First-principles data

unsupported 4-cation-layer (010) slab cleaved from ferroelectric o-Hf₀.₅Zr₀.₅O₂ (Pca21), polar c axis, layer-by-layer Hf/Zr ordering, no adsorbates
functional: r2SCAN+rVV10
remark: this method missed its lab check
change from the bulk in the spacing between cation layers 1 and 2 (counted from the surface, mean of both faces): -3.7 %
change from the bulk in the spacing between cation layers 2 and 3 (counted from the surface, mean of both faces): 0.5 %